First-principles data

| crystal | symmetry | system | method | calculated smallest direct gap [eV] |
|---|---|---|---|---|
| SrCaAl$_{2}$Si$_{2}$O$_{8}$F$_{2}$ | C2, #5 | - | GW (G₀W₀@r2SCAN) | 8.186 |
| Zr$_{2}$SnS$_{2}$Se$_{4}$ | P3m1, #156 | -2.4% uniaxial strain parallel to [11-20] | HISS | 1.746 |